DFT results

Crystal; System; Theory; Remark; Result
organosilicate glass (SiCOH) with one methyl group to each Si (modelled as Si22C22O33H66); reaction Si-O + H2O → Si-OH + H-O of one molecule with one Si-O bond, at one 1.63 Å bond picked as typical, with the attacked Si bonded to 3 O and 1 C, and the leaving O to 2 Si at an angle of 130° to the bond; transition-state theory on r²SCAN+rVV10; "not checked against measurements; the glass is a bond-switching model; no tunnelling or back reaction"; log10 of the frequency factor in s⁻¹ at 900 °C, zero-point term included 11.6
pristine wurtzite ZnO(10-10); ligand transfer O* + COF2 → O-COF* + F*, which hands F to a top Zn atom (originally bonded to 3 O), 1.34 nm² surface cell; r²SCAN+rVV10; -; "change in zero-point energy from the adsorbed state to the transition state -0.02 eV; ZPE correction to the transition-state energy (vs. separated reactants) 0.02 eV; zero-point correction to the adsorption energy before reaction 0.04 eV; ΔZPE of reaction (separated reactants → product) 0.03 eV"